Calculated properties

Calculations on a neutral Sn monovacancy (site 1 of 4) in a sheet of ordered Mg0.5Zn0.5Sn2O3 (36-atom simulation cell, with respect to the elemental phases) with vdW-DF2 (remark: doubtful: it includes the strain energy of another functional's geometry) yield a formation energy E_f of 3.8 eV.
With vdW-DF2, we obtain for FeCo3Al2 [P4/mmm] a density of electronic states g(E) within roughly 0.4 eV on either side of the Fermi level of 0.556 states/eV per atom, a spin polarization P close to the Fermi level of -19.65 % and a maximum local spin moment of 2.717 Bohr magnetons.
Calculations on the (1 0 1) Ba2Sr4Bi3O2 surface [I4/mmm, no. 139] (d_slab = 9.9 Å) with TM (remark: doubtful: it includes the strain energy of another functional's geometry) yield a surface energy of 0.6 J/m^2.
Calculations on the (10-10) SrIrRh2Ga4 surface [R-3m, no. 166] (d_slab = 6.1 Å) with r2SCAN+SOC yield a density of electronic states g(E) within roughly 0.2 eV on either side of the Fermi level of 0.549 states/eV per atom.